First-principles data

Within r2SCAN+D4, In replacing Cd in CdAuLi2 (Fm-3m, No. 225) (substituted fraction x = 1/8) is found to have a N(E) within ~0.4 eV of E_F of 0.279 states/eV per atom.